Simulation summary

[r2SCAN] Zn4SSe2Te (P-4m2): formation enthalpy = -0.8 eV atom⁻¹
[PET-OMat-S (machine-learned potential)] Zr₂WTi₂C₅ (R3m), uniaxially strained by -1% along [0001]: strain energy E_s = 1.397 meV per atom, uniaxial stress (tension positive) = -3.899 GPa
[HSE06] Zn₃Al₃Si₂TaO₁₄ (P321): computed bandgap = 5.1 eV
[PBEsol] ordered AlP₀.₆₂₅As₀.₃₇₅ (Pm) (remark: doubtful): ε(0) = 11